Calculated properties

At the mBJ level, tetragonal TlS (I4/mcm) (at 4 GPa) shows a theoretical E_g of 0.53 eV. As measured, TlS (I4/mcm) at ambient pressure has a band gap of 0.9 eV.

According to DFT (PBE), ordered Zr0.25Ti0.75O2 (Cm, No. 8) (+1.6% equibiaxial strain in (100)) has a longest center-to-vertex distance in the O coordination polyhedron of 2.248 angstrom and an out-of-plane strain ε_⊥ for the (100) orientation of -1.580 %.

According to DFT (LDA), PtIrGeSi (Pmn21, No. 31) has a mean atomic volume of 14.9 Å3/atom.

According to DFT (PBE), rhombohedral perovskite CsGeBr3 has a mean atomic volume of 37.9 Å3/atom.